crystal; space group; case; measured; theory; remark; result
WRhO4; Cmmm; -; -; PET-OMat-S (machine-learned potential); doubtful: it relaxed to a cell whose proportions differ from the given one's by over 8%; bulk modulus 227 GPa
NbSi4GeC4; Cm; -; -; DFT-HSE06; -; electronic density of states near the Fermi level (within about 0.2 eV) 0.180 states/eV per atom
ordered Ba0.5Sr0.5CaOTe; P3m1; (0001) in-plane biaxial strain of +2.4%; -; r2SCAN+D4; without LO-TO splitting; highest Γ-point phonon frequency 558 1/cm
molybdenum dinitride (MoN2); P6_3/mmc; under an applied pressure of 7.5 GPa; -; DFT-HSE06; -; computed lowest direct bandgap 1.680 eV
ordered CuZn0.5Cd0.5VO4; C2/m; -; -; r2SCAN+D3(BJ)-ATM; -; atomic volume 11.6 Å³ per atom
VWRhPt; Pmmm; -; -; PET-OMat-S (machine-learned potential); -; lowest zone-center optical phonon frequency (negative if imaginary) 87.96 1/cm
ordered Ba0.25Sr0.75Sn0.25Ge0.75; Pmm2; -; -; DFT-PBEsol; -; "electronic density of states near the Fermi level (within about 0.2 eV) 0.372 states/eV per atom; modulus of rigidity (Hill average) 24.21 GPa; E_VRH 59.79 GPa; Hill-averaged Poisson ratio 0.235; polycrystalline longitudinal sound velocity 3.729 km/s; S-wave velocity of the polycrystalline material 2.196 km/s"
Hg3Te2F2; I213; -; -; WC; doubtful: it includes the strain energy of another functional's geometry; formation energy from the elements -0.71 eV per atom
RbMgBiBr6; P312; -; -; DFT-r2SCAN; without LO-TO splitting; highest Γ-point phonon frequency 234 1/cm
TaInF6; Fm-3m; -; -; DFT-PBEsol; -; "C44 0.59 GPa; Hill-averaged Poisson ratio 0.400"
NaLi2LaP2; P-3m1; -; -; sX-LDA; -; computed lowest direct bandgap 1.307 eV
CS14; R-3m; at 1.5 GPa; -; HSE06+D3; -; computed lowest direct bandgap 3.546 eV
CaLaMg4; Immm; -; -; DFT-r2SCAN; -; computed band gap 0.00 eV
TiNb2Ga; P42/mmc; -; -; DFT-PBEsol; -; electronic density of states near the Fermi level (within about 0.2 eV) 1.335 states/eV per atom
MoCrB2; Amm2; -; -; DFT-PBEsol; -; "electronic density of states near the Fermi level (within about 0.2 eV) 0.582 states/eV per atom; mean carrier speed at the Fermi energy 4.100 10⁵ m/s"
AlBN2; Pmc2_1; -; -; DFT-r2SCAN; -; bulk modulus 275 GPa
ordered Al0.5Ga0.5P0.5As0.25Sb0.25; Pmm2; -; -; HISS; -; "modulus of rigidity (Hill average) 50.13 GPa; E_VRH 124.7 GPa; frequency of the highest optical mode at Γ in the computed cell 427.4 1/cm; Ga4P2AsSb–Al4P2AsSb mixing energy (Pmm2 endmembers as reference) 3.480 meV/atom; Hill-averaged Poisson ratio 0.243; estimated Vickers hardness (empirical correlation) 7.569 GPa"
Fe2InGe; Fm-3m; -; -; DFT-PBEsol; not the ground state; lowest zone-center optical phonon frequency (negative if imaginary) 61.75 1/cm
Ba2N2F; C2/c; (001) in-plane biaxial strain of -1%; -; DFT-r2SCAN; -; lowest zone-center optical phonon frequency (negative if imaginary) 68.43 1/cm
Ag2AlBO4; I-4; -; -; SevenNet-0 (machine-learned potential); -; lowest zone-center optical phonon frequency (negative if imaginary) 64.99 1/cm
BeZn3Se4; P-43m; -; -; DFT-PBEsol; -; atomic volume 20.9 Å³ per atom
ordered BaSe0.75Te0.25; Pmmm; -; -; DFT-PBEsol; -; formation energy from the elements -1.99 eV per atom
YScAu2O6; P2/m; -; -; DFT-PBEsol; -; bulk modulus 141 GPa
Cu3AsS4; P-43m; +1.6% biaxial strain in the (001) plane; unstrained Cu3AsS4 (phase not stated): band gap 1.24 eV (298 K); DFT-HSE06; doubtful; computed band gap 0.35 eV